Computed values

1. TlGaSSe, sheet: DFT-LDA (remark: doubtful) ionization potential (IP) 5.21 eV
2. SnSb2Te4, sheet, +6% uniaxial strain in its plane, at right angles to a shortest lattice vector: GGA-PBEsol ionization potential (IP) 4.88 eV
3. molybdenum(IV) selenide, two-dimensional structure, biaxial in-plane strain ε = +1.5%: MS2 ionization potential (IP) 5.56 eV
4. bismuth telluride iodide, two-dimensional structure, biaxial in-plane strain ε = +2%: BLYP (remark: doubtful) ionization potential (IP) 5.92 eV
5. ordered Mg₀.₅Cd₀.₅Cl₂, two-dimensional structure: GGA-PBEsol ionization potential (IP) 7.87 eV
6. InSbS3, sheet, on the lattice of BiSbS3: GGA-PBE (remark: doubtful) ionization potential (IP) 6.28 eV
7. molybdenum(IV) sulfide, two-dimensional structure, using the MoSe₂ cell parameters: HSE06 hybrid DFT ionization potential (IP) 6.12 eV
8. I2 Nb1 Se1, two-dimensional structure, biaxial in-plane strain ε = +2.4%: GGA-PBEsol ionization potential (IP) 5.17 eV
9. MgPbO2, sheet, -3% biaxial strain in its plane: PBE+D3 (remark: doubtful) ionization potential (IP) 3.53 eV
10. In3 S1 Se2, two-dimensional structure: GGA-PBEsol (remark: doubtful) ionization potential (IP) 5.80 eV
11. Pt2 S1 Se5 Sn1, two-dimensional structure, +0.5% in-plane uniaxial strain perpendicular to the shortest lattice vector: GGA-PBE (remark: doubtful) ionization potential (IP) 5.57 eV
12. CoI2, sheet: rSCAN (remark: doubtful) ionization potential (IP) 6.02 eV
13. antimony(III) sulfide, two-dimensional structure: SCAN ionization potential (IP) 6.09 eV
14. germanium monoselenide, two-dimensional structure: GGA-PBEsol ionization potential (IP) 4.28 eV
15. InSbTe3, sheet, +0.8% biaxial strain in its plane: GGA-PBEsol (remark: doubtful) ionization potential (IP) 5.27 eV
16. nickel dibromide, two-dimensional structure, +2% in-plane uniaxial strain perpendicular to the shortest lattice vector: GGA-PBE ionization potential (IP) 6.06 eV